non-crystalline Si2N2O with functional groups at areal densities of 1.7 nm⁻² (NH2), 3.4 nm⁻² (OH) and 3.4 nm⁻² (NH), etch step (*N)(*O)2Si(OH) + H2O(g) → (*N)(*O)Si(OH)2 + *OH (H2O breaking the Si-O back bond), four-coordinate Si site, Si-O = 1.62/1.63/1.63 Å and Si-N = 1.71 Å in the initial state, 1.63 Å bond dissociates, 1.18 nm² periodic cell by r2SCAN+rVV10 (remark: its edge-sharing tetrahedra may be unusually reactive; one patch of a glass that a learned potential made; one site of one small amorphous model; the surface is metastable, as it has a lower form) -> out-of-plane dipole change per cell with the reaction products still adsorbed (relative to the surface before reaction, positive outwards) 0.35 e Å
a-InGaZnO (In:Ga:Zn = 3:2:1), O atom (bonded to 2 In, 1 Ga and 1 Zn; 2.84 Å from the defect) at an O vacancy (charge 0; the missing O was bonded to 1 In, 1 Ga and 1 Zn; nearest metals In at 1.8 Å, Ga at 2.5 Å, Zn at 2.6 Å, Zn at 2.7 Å and In at 3.3 Å) by DFT (r2SCAN) (remark: such values missed their lab check; a learned potential made the glass; it may ionize in a larger cell) -> ¹⁷O quadrupolar coupling constant C_Q -3.92 MHz, asymmetry parameter of the nuclear quadrupole interaction 0.38
4H-silicon carbide in P63mc, complex formed by Sc substituting for Si and vanadium substituting for Si, 4H polytype, charge +1, spin 1/2, on the quasi-cubic site of Si and the quasi-cubic site of Si, about C1 symmetry, nucleus: C with 3 Si at 1.86 to 1.88 Å and 1 Sc at 2.17 Å, with the most spin by DD-PBE0 on HSE06 geometries -> isotropic ¹³C hyperfine coupling constant 48.5 MHz, axial component b of the carbon-13 hyperfine tensor (A∥ = a + 2b) 48.1 MHz, site spin magnetisation (Voronoi-cell integration) 0.504 electrons
Zr-doped wurtzite ZnO with Zr on 2.08% of cation sites and charge-compensating vacancies on 2.08% of cation sites, zero pressure, one Zn46ZrO48 SQS by hybrid DFT (HSE06) (remark: not checked against measurements) -> thickness coupling coefficient kt² 6.2 %
calcium fluoride in Fm-3m, Na substituting for Ca (Na_Ca), total magnetic moment 2 μB for q = +1 and 1 μB for q = 0 by DFT (r2SCAN) (remark: one charge would lose its carrier to a band; such values missed their lab check) -> effective vibrational energy ħΩ of the charge +1 state along the +1/0 configuration coordinate 28 meV, reorganisation energy λ for q = 0, starting at the q = +1 equilibrium geometry 2.16 eV, SHR in charge state 0, from the geometry of charge state +1 58, effective vibrational energy ħΩ of the charge 0 state along the +1/0 configuration coordinate 33 meV, emission FWHM at 0 K for electron capture in charge state +1 0.60 eV
bare anatase TiO2(101), reaction H2O → OH* + H* (dissociative adsorption), 1.16 nm² cell by r2SCAN+rVV10 (remark: charges from the smooth valence density) -> transition-state Bader charge of the reacting titanium atom 2.34 e, transition-state Bader charge of the reacting hydrogen atom 0.65 e
Si(100)-(2×1) with every dimer capped by one NH2 and one H, the NH2 groups aligned on one side of the row, O atom (bonded to C and Al; accepting an H bond from N) of intact adsorbed AlMe2(OiPr), θ = 0.85 nm⁻² by r2SCAN+rVV10 -> d(O–C) 1.42 Å, d(O–Al) 1.76 Å, H···A contact length of the accepted hydrogen bond (D = N) 1.96 Å, vertical offset Δz from the highest non-H atom of the pre-adsorption surface 1.2 Å
substrate-free Hf0.5Zr0.5O2 film 6 cation layers thick, cut parallel to the (100) plane of the antipolar Pbca crystal, indexed using lattice parameters 10.0, 5.2 and 5.1 Å, alternating planes of hafnium and zirconium, uptake of 2 NH3 per 27 Å² cell on each face by one-shot HSE06 on r2SCAN+rVV10 orbitals and geometries (remark: not checked against measurements; the lowest empty level may be a vacuum state; sensitive to the arrangement of H; the k-mesh can miss a band edge) -> E_vac − E_CBM averaged over both faces 0.56 eV, computed band gap (counting any surface states) 4.81 eV
alpha-cristobalite SiO2 (101) surface carrying 4.9 × 10¹⁴ single silanols/cm², band of the Si-O stretch of O bonded to Hf and Si (mixed with the Hf-O stretch of O bonded to Hf and Si; one mode per cell) at the reacting site after the step O-Hf(NEtMe)(OH)2* + H2O → O-Hf(OH)3* + HNEtMe (earlier: Hf(NEtMe)4 binds at O-H and loses NEtMe as HNEtMe, then H2O replaces the grafted group's NEtMe with OH, releasing HNEtMe (twice)), 1.6 nm² surface cell by r2SCAN+rVV10 (remark: the product may have lower forms) -> average length of the stretching bonds 1.608 Å, bond-projected interatomic force constant in Cartesian coordinates 26.6 eV/Å², contrib. of named motion to band 53 %
sixfold-coordinated site on ScF3(100), ligand transfer F* + SiCl2(CH3)2 → Cl* + SiFCl(CH3)2, which hands Cl to a top Sc atom (originally bonded to 6 F), 1.62 nm² supercell by rev-vdW-DF2//r2SCAN+rVV10 (remark: r2SCAN+rVV10 missed its lab check on barriers; a lower path may exist; a more strongly bound state lies off this path; other bonds change too; the barrier may be largely the molecule's release from another site; the saddle covers only part of the step) -> Ea,overall (largest rise from any state to a later one, incl. desorption) 0.82 eV
RuTi in Pm-3m, vacancy-mediated Nb diffusion, Ru-site substitutional–vacancy pair, vacancy also on the Ru site by RPBE on r2SCAN geometries (remark: not checked against measurements; a structure wasn't relaxed in its final electronic state; an upper bound; activation energies built on it missed their lab check) -> Em (3D) 3.79 eV, maximum saddle-point energy of the dopant-moving jumps, with the lowest dopant–vacancy pair as zero 2.30 eV
Si-O bond-breaking step in wet etching of SiO2 (modeled by the Si(OH)F2-OSiH3 cluster) by liquid water, associative reaction in pure water with 6 more waters included explicitly by r2SCAN-D4/SMD//B3LYP-D4 (remark: this method missed its lab check) -> ΔG(separated reactants → reactant complex) at 25 °C 10.1 kJ/mol, relative Gibbs energy of TS1 (Si-O formation, 25 °C, separated reactants taken as zero) 24.2 kJ/mol, ΔG for forming the first intermediate, an adduct, from the separate reactants at 25 °C 13.7 kJ/mol, Gibbs free energy change from the isolated reactants to the second transition state (hydrogen transfer) at 25 °C 7.9 kJ/mol, relative Gibbs energy of the adduct INT2 (25 °C, separated reactants as zero) 4.1 kJ/mol, Gibbs energy ΔG at 25 °C of transition state 3 (silicon–oxygen bond cleavage accompanied by hydrogen transfer) referenced to infinitely separated reactants 27.2 kJ/mol
OH-terminated amorphous InGaZnO4 (6.9 OH nm⁻²), band of the bend of OH bonded to Ga and In (mixed with the Ga-O stretch of OH bonded to Ga and In; the lower in wavenumber of 2 such; one mode per cell) at the reacting site after the step O-MoO2Cl* + H2O → O-MoO2(OH)* + HCl (earlier: MoO2Cl2 binds at O-H and loses Cl as HCl), 1.2 nm² surface cell by DFT-PBEsol (remark: not checked against measurements; one small patch, and a learned potential made the glass; the product may have lower forms) -> surface-normal component of the infrared intensity per cell 0.2 km/mol
the reaction Al(C2H5)Cl2* → Al(C2H5)Cl* + Cl* on Al-terminated Ni2Al3(10-11) by harmonic transition-state theory on RPBE//rev-vdW-DF2 -> decadic logarithm of the forward rate coefficient in s⁻¹ at 200 °C 9.5, decadic logarithm of the forward rate coefficient in s⁻¹ at 300 °C 10.1, decadic logarithm of the forward rate coefficient in s⁻¹ at 400 °C 10.6, log10(k_rev/s⁻¹) at 300 °C, per site at unit coverages 10.6, log10 of the probability of reaction per surface impingement from the gas at 300 °C 0.0
NO adsorbed on bare β-Si3N4(0001), coverage 0.67 per nm², intact by rev-vdW-DF2//r2SCAN+rVV10 (remark: not checked against measurements; the surface is metastable, as it has a lower form) -> adsorption energy E_ads (negative = exothermic) -2.12 eV
amorphous indium zinc oxide with an atomic In:Zn ratio of 2:1, O atom (bonded to 3 In and 1 Zn; to 2 In and 1 Zn without the defect; 3.32 Å from the defect) at interstitial H (charge -1; as H on metal; nearest metals In at 1.8 Å, In at 1.9 Å, Zn at 2.6 Å, In at 3.2 Å and Zn at 3.5 Å) by LAK on r2SCAN geometries (remark: such values missed their lab check; a learned potential made the glass; usually not the lowest form at this charge) -> ¹⁷O quadrupolar coupling constant C_Q 6.03 MHz
uncovered (111) face of rhodium, band of the symmetric Mo-O stretch of O bonded to Mo and Rh (one mode per cell) at the reacting site after the step MoO2Cl2 → MoO2Cl* + Cl*, 1.0 nm² surface cell by r2SCAN+rVV10 (remark: not checked against measurements; the product may have lower forms) -> surface-normal component of the infrared intensity per cell 1.5 km/mol
zinc-blende indium phosphide, Ga in an interstitial position (Ga_i), at the global minimum of its migration energy profile by hybrid DFT (HSE06) (remark: the same calculation in r2SCAN missed its lab check) -> elastic dipole P at charge +3, Fermi level at the valence band maximum, with Pij = P δij (positive for expansion of the host) 11.3 eV
solid C15H39N4SbSi3 (SMILES C[Si](C)(C)[N]1CCN2CC[N]([Si](C)(C)C)[Sb]1[N]([Si](C)(C)C)CC2), molecular crystal, space group R-3, 2 formula units per primitive cell by PBE0-D4//rev-vdW-DF2 (remark: the same calculation in rev-vdW-DF2 missed its lab check on differences between like compounds) -> ΔE_sub (static, no vibrations) 118.9 kJ/mol, ΔH_subl at T = 298 K 115.1 kJ/mol, DFT-D4 dispersion term in the electronic sublimation energy 141.8 kJ/mol
monoclinic HfO2 in P21/c, Lu on Hf's site next to Lu on Hf's site, net spin 0 μB at charge 0 and 1 μB at charge -1, in a metastable form at charge -1 by hybrid DFT (HSE06) (remark: one charge is never the lowest (negative U); such values missed their lab check) -> reorganisation energy λ for q = -1, starting at the q = 0 equilibrium geometry 4.22 eV
Ga vacancy near the pseudomorphic Al0.5Ga0.5N/GaN(0001) interface, 1.0 Å into the GaN from interface 1 (Ga-face (0001) GaN against Al0.5Ga0.5N), site bonded to 4 N by hybrid DFT (HSE06) (remark: one site in one model; the defect moves or rebonds away from this site; includes a wider rearrangement of the stack; a broken-symmetry spin state; this method missed its lab check) -> Hubbard U of the defect level, U_eff, with q = +2 as the middle charge state -0.09 eV
bare AlN(10-10) surface, ordered monolayer of the phosphonic acid C11H26NO3P (R-PO(OH)2 → RPO3H* + H*, R = 11-aminoundecyl, H* on a surface anion), 4.32 molecules per square nanometre, with 2 in the computational cell by r2SCAN+rVV10 on rev-vdW-DF2 geometries (remark: not checked against measurements; protons moved, so the layer isn't quite the equation's product; the molecules pull a cation off the surface, and may etch it) -> monolayer formation energy per molecule from the uncoated substrate and the vapor (negative values favorable) -6.93 eV
2H-tungsten diselenide, H in an interstitial position (H_i), total magnetic moment 0 μB for q = +1 and 1 μB for q = 0 by DD-r2SCAN (remark: such values missed their lab check) -> Franck-Condon photoionization energy for electron release from charge 0 0.62 eV, vertical photoluminescence energy for hole capture at charge 0 0.82 eV
amorphous indium zinc oxide with an atomic In:Zn ratio of 1:3, O atom (bonded to 1 In and 3 Zn at 2.01 to 2.18 Å), sample 5, generated by quenching, no defect introduced by HSE06 on r2SCAN geometries (remark: such values missed their lab check; a learned potential made the glass) -> ¹⁷O quadrupolar coupling constant C_Q -3.10 MHz
ferroelectric Pca2_1 Hf0.5Zr0.5O2(001) film sandwiched between Ti-terminated TiN(111) electrodes under short-circuit conditions, 8 cation planes thick, ordered alloy, rock-salt TiN strained to fit the film, abrupt single-domain model, polarization counted from cubic fluorite, with Ta in place of the metal of the electrode's first plane at its top interface, polarized away from the top interface, planes counted from the interface that the polarization points away from by r2SCAN+rVV10 (remark: not checked against measurements; the film became distorted at an interface) -> g(EF) for cation layer 1 0.15 per eV per cation, g(EF) for cation layer 2 0.012 per eV per cation, g(EF) for cation layer 3 0.00088 per eV per cation, g(EF) for cation layer 4 0.00024 per eV per cation, g(EF) for cation layer 5 0.0012 per eV per cation, g(EF) for cation layer 6 0.015 per eV per cation
cubic yttrium oxide, complex formed by Al substituting for Y and interstitial O (Al_Y–O_i), charge +1, spin 1/2, on the Y site with 6 O at a mean 2.28 Å, about C1 symmetry, nucleus: O with 3 Y at 2.25 to 2.34 Å and 1 O at 2.52 Å, with the most spin by hybrid DFT (HSE06) (remark: this charge is never the stable one) -> site-projected net spin of p character (PAW sphere) 0.635 electrons
monoclinic ZrO2 in P21/c, F on O's site next to Nb on Zr's site, in its lowest form at each charge by hybrid DFT (HSE06) (remark: not checked against measurements) -> relaxation volume in charge state 0 1.2 Å3
amorphous Ga-Zn oxide (Ga:Zn = 1:1), Ga atom (bonded to 4 O; 2.36 Å from the defect) at interstitial H (charge -1; as a hydroxyl; nearest metals Ga at 2.4 Å, Zn at 2.5 Å, Zn at 2.5 Å, Ga at 2.8 Å and Ga at 3.0 Å) by DFT (r2SCAN) (remark: not checked against measurements; a learned potential made the glass; metals trap two of the electrons; without the cell's charged background, about 0.2 eV higher per unit of positive charge; with the core hole its sign may differ) -> Ga 1s XPS binding energy shift (initial-state approximation) referenced to the mean of all Ga sites in the defect-free film -0.17 eV, initial-state Ga 1s core-level shift (CLS) from the same atom's binding energy in the pristine structure 0.23 eV
fourth first-order saddle point for hydrolytic rupture of the Si-O bond of the SiF3-OSi(OH)3 cluster (a model of SiO2) in aqueous solution, 2 further explicit waters, in pure water, associative path; at this point: Si-O breaks by B3LYP-D4/C-PCM -> Si(central)–O(leaving) bond length 2.167 Å, imaginary-mode frequency νi (magnitude) 111 1/cm
gaseous BMe2(OSiMe3), name: dimethyl(trimethylsiloxy)borane by G0W0@ωB97X-D3(BJ)//ωB97X-D3(BJ) -> vertical ionization energy from occupied level 7 (counted from the HOMO, degenerate levels as one) 14.3 eV, vertical ionization energy from occupied level 8 (counted from the HOMO, degenerate levels as one) 14.6 eV, vertical ionization energy from occupied level 9 (counted from the HOMO, degenerate levels as one) 15.0 eV, vertical ionization energy from occupied level 10 (counted from the HOMO, degenerate levels as one) 15.1 eV, vertical ionization energy from occupied level 11 (counted from the HOMO, degenerate levels as one) 18.1 eV
gaseous 1,2,4,5-C6H2F4, name: 1,2,4,5-tetrafluorobenzene by CCSD(T)//ωB97X-D3(BJ) (remark: not checked against measurements; the ion is at best metastable) -> E(neutral) − E(anion) at the anion's equilibrium geometry 0.23 eV
rutile germanium dioxide in P42/mnm, Li substituting for Ge (Li_Ge) by DD-RSH-CAM -> closest lithium–oxygen distance, charge state +1 1.94 Å, off-center distance of the Li dopant, charge state +1 0.04 Å, closest lithium–oxygen distance, charge state 0 1.91 Å, off-center distance of the Li dopant, charge state 0 0.08 Å, closest lithium–oxygen distance, charge state -1 1.99 Å, off-center distance of the Li dopant, charge state -1 0.00 Å